Calculations on the reaction [C2H2N3]* + Ru(tmm)(CO)3 → [C2H2N3]Ru(tmm)(CO)2* + CO (Ru(tmm)(CO)3 = tricarbonyl(trimethylenemethane)ruthenium) at a full inhibitor layer of 1,2,4-triazole (bound by triazole → C2H2N3* + ½ H2; 5.4 per nm²) on Cu (111), bare (cell footprint 1.48 nm²) with rev-vdW-DF2//r2SCAN+rVV10 (remark: not checked against measurements; an unconfirmed saddle) yield a transition-state energy relative to the separated reactants of 0.90 eV and an activation energy from the adsorbed state of 1.31 eV.